| Compound | Space group | Case | Method | Result |
|---|---|---|---|---|
| CrLi₈ | I4/mmm, No. 139 | on the lattice of CrAu8 | DFT-r2SCAN | net magnetic moment 0.54 μB per atom |
| SrGeS₂ | R3̄m, No. 166 | - | DFT-PBEsol | lowest optical phonon at the zone centre (negative if imaginary) 28.72 cm⁻¹ |
| ordered Ba₀.₅Sr₀.₅ | Pmmn, No. 59 | - | DFT-PBEsol | density of states within about 0.2 eV of the Fermi level 1.475 states/eV per atom; mean Fermi velocity 2.043 10⁵ m/s; Drude plasma energy (mean over directions) 1.786 eV; resistivity times mean free path, ρλ (mean over directions) 36.22 10⁻¹⁶ Ω m² |
| Be₄ZnCd₃Se₈ | P1, No. 1 | - | DFT-PBEsol | mean electronic relative permittivity 6.857; long-wavelength refractive index (mean over directions) 2.619 |
| NbIrCo | P6₃/mmc, No. 194 | - | PET-OMAD-S (machine-learned potential) | lowest optical phonon at the zone centre (negative if imaginary) 110.4 cm⁻¹ |
| ordered Ge₀.₅Si₁.₅C₃ | Cm, No. 8 | at 10 GPa | DFT-r2SCAN | lattice constant a 16.54 Å; lattice constant b 2.779 Å; lattice constant c 4.195 Å; density 4.064 g/cm³; mean distance to the nearest neighbour 1.695 Å |
| RbKGaF₅ | Pmmm, No. 47 | - | DFT (LDA) | formation energy -2.97 eV per atom |
| Sc₂SnSb | R3̄m, No. 166 | - | HISS | volume 25.3 Å³ per atom |